DFT results

In + Re system (two neutral atoms in free space), zero of energy at infinitely separated atoms, lowest electronic state obtained by scalar-relativistic CCSD(T) (remark: not checked against measurements) -> interaction energy (1 Å apart) 282.0 eV
reaction CH₃OH* + F* → CH₃O* + HF* on Mo(110) precovered with 7.1 F per nm², 1.12 nm² of surface per periodic cell by RPBE//rev-vdW-DF2 (remark: not checked against measurements; the layer rearranges into a higher form than its reference, and a lower one may exist; an adsorbed state may be short-lived) -> reaction energy (each species adsorbed separately) 0.08 eV
β-Si₃N₄, iron interstitial (Feᵢ), charge 0, spin 1, about S6 symmetry, nucleus: Si with 4 N at 1.73 to 1.74 Å, 3.46 Å from the atom with the most spin, mean of 6 alike by r2SCAN on HSE06 geometries (remark: the isotropic part lacks core polarization) -> isotropic ²⁹Si hyperfine coupling a 3.74 MHz, axial ²⁹Si hyperfine coupling b (A∥ = a + 2b) -0.46 MHz
HNMe2 adsorbed on Si0.5Ge0.5(100)-(2×1), with one H on each dimer atom, coverage 0.82 per nm², intact by HSE06-D3//r2SCAN+rVV10 (remark: not checked against measurements; one random arrangement of the alloy) -> adsorption energy (negative if bound) -0.36 eV
free pair of neutral thallium atoms, lowest state found, head-on (180° c.m. scattering), c.m. energies by scalar-relativistic LDA (remark: not checked against measurements; lacks spin-orbit coupling, which matters here) -> distance of closest approach (at 1 eV) 2.157 Å, distance of closest approach (at 3 eV) 2.040 Å, distance of closest approach (at 10 eV) 1.836 Å, distance of closest approach (at 30 eV) 1.604 Å, distance of closest approach (at 100 eV) 1.329 Å
amorphous In-Ga-Zn oxide (In:Ga:Zn = 4:2:3), O atom (bonded to 2 In, 1 Ga and 1 Zn at 1.85 to 2.25 Å), defect-free, quenched sample 5 by r2SCAN with semicore states (remark: such values missed their lab check; a learned potential made the glass) -> quadrupole coupling C_Q of ¹⁷O -2.02 MHz
amorphous 2:1:2 indium-gallium-zinc oxide, Zn atom (bonded to 4 O; 3.42 Å from the defect) at an O vacancy (charge +2; the missing O was bonded to 3 In; nearest metals In at 2.5 Å, In at 2.5 Å, In at 2.5 Å, In at 3.3 Å and Zn at 3.4 Å) by LAK on r2SCAN geometries (remark: such values missed their lab check; a learned potential made the glass; includes a lasting rearrangement of the glass) -> quadrupole coupling C_Q of ⁶⁷Zn 13.2 MHz
AlN:Yb (8.33 cat%), layered hexagonal structure with the layers fixed flat, fully relaxed Al₄₄Yb₄N₄₈ supercell, one special quasi-random structure by r2SCAN+rVV10 (remark: the same calculation in HSE06 missed its lab check; 4f levels left out) -> theoretical band gap (counting any defect levels) 3.48 eV
hexagonal TaN [#187], unsupported nanowire of diameter 0.73 nm with its axis along [10-10], made, 20 atoms/cell, cell formula Ta₁₀N₁₀, 300 K, I ∥ wire axis by r²SCAN (remark: not checked against measurements; magnetic here, unlike the bulk, perhaps spuriously; gapped, so only thermal carriers conduct and the value is very unsure) -> ballistic conductance 0.0758 G₀, ballistic conductance per cross-sectional area 0.0139 ×10¹⁵ S/m², ratio to the bulk's ballistic conductance per area 0.387, ratio to the bulk's conductivity (at the same constant relaxation time) 0.152
gas-phase reaction Zn(OEt)2 + H2O → Zn(OH)(OEt) + EtOH by r2SCAN-D4//PBE0-D3(BJ) (remark: not checked against measurements) -> reaction enthalpy at 298 K -0.6 kJ/mol
aqueous cleavage of the Si-H bond of Si(OSiH3)3-H (a cluster model of silicon's native oxide) by water (helped by H3PO4), plus 3 explicit H2O, etchant conc. 1 M, proceeding associatively by LC-ωPBE-D3(BJ)/SMD//B3LYP-D4 (remark: this method missed its lab check; the change with temperature is unreliable) -> log10 of the Eyring rate per bond in s⁻¹ (80 °C, 1 mol/L of etchant) -4.9, log10 of the Eyring rate per bond in s⁻¹ (160 °C, 1 mol/L of etchant) -3.6
reaction Mo(HN(CH3)2)(N(CH3)2)(NH)* → Mo(N(CH3)2)(NH)* + HN(CH3)2* on Mo/N-terminated β-Mo2N(001) by RPBE//rev-vdW-DF2 (remark: the barrier may be too low, as DFT didn't follow the whole path) -> activation barrier from the adsorbed reactant 0.76 eV
low-density a-SiO₂, one HF molecule, in the ring of 13 Si and 13 O forming one cell's limiting constriction, whose centre lies 2.92 Å from the nearest atom of the undistorted network, shortest contact 2.60 Å for H···O by rev-vdW-DF2 on r2SCAN+rVV10 geometries (remark: not checked against measurements; the glass is a bond-switching model; a lower path may be missing) -> barrier to permeation (highest point of the easiest path through the glass, relative to the free gas) -0.19 eV, barrier to diffusion (highest point of the easiest path through the glass, relative to the lowest site) 0.25 eV
clean (0001) facet of Ru, reaction Ru(EtCp)(NC4H4) → Ru(EtCp)* + NC4H4* (Ru(EtCp)(NC4H4) = (ethylcyclopentadienyl)(pyrrolyl)ruthenium) at a full inhibitor layer of acetylacetone (enol) (bound by Hacac → C5H7O2* + ½ H2; 2.5 per nm²), cell footprint 1.57 nm² by optB88-vdW//r2SCAN+rVV10 (remark: not checked against measurements; the inhibitors move aside, over an unknown barrier) -> reaction energy (from the separated reactants to the adsorbed products) 0.80 eV
low-density non-crystalline InGaZnO₄ (mass density 4.75 g/cm³), Ga atom (bonded to 4 O at 1.78 to 1.86 Å), defect-free quenched configuration #1 by r2SCAN with semicore states (remark: such values missed their lab check; a learned potential made the glass; the sign means little, as η is near 1) -> quadrupole coupling C_Q of ⁷¹Ga -14.5 MHz
H₂S/monoclinic ZrO₂(001) adsorption system, bare surface, coverage 0.93 per nm², reacted: split into SH (on Zr) and H (on O), 1 S-H bond opened by rev-vdW-DF2//r2SCAN+rVV10 (remark: not checked against measurements; the surface is metastable, as it has a lower form; other products may be lower) -> reactive adsorption energy from the gas (negative if exothermic) -2.06 eV